Computed values

* Ru<sub>2</sub>CrAl (P4/mmm): r2SCAN meta-GGA nearest neighbours (Ru–Al) 2.58 Å, nearest neighbours (Ru–Cr) 2.58 Å
* ZnMnGa<sub>4</sub>S<sub>8</sub> (C2): r2SCAN meta-GGA nearest neighbours (Ga–S) 2.28 Å, nearest neighbours (Zn–S) 2.35 Å, nearest neighbours (Mn–S) 2.40 Å
* RbNa<sub>2</sub>CuO<sub>2</sub> (I4mm): r2SCAN meta-GGA nearest neighbours (Cu–O) 1.78 Å, nearest neighbours (Na–O) 2.31 Å, nearest neighbours (Rb–O) 2.89 Å
* Li<sub>6</sub>CuCl<sub>8</sub> (I4/mmm): r²SCAN+U nearest neighbours (Cu–Cl) 2.34 Å, nearest neighbours (Li–Cl) 2.52 Å